{"formula": "molecular N₂ at an interstitial site in a-In-Zn-O (In:Zn atomic ratio 1:5)", "case": "0 charge state, N₂ molecule, neither N coordinated to a metal cation", "xc": "DFT-r2SCAN", "remark": "a learned potential made the glass", "length of the N-N bond [angstrom]": 1.097, "largest harmonic vibrational wavenumber with only the defect atoms free to move [1/cm]": 2360, "Bader charge averaged over those N atoms [e]": -0.05}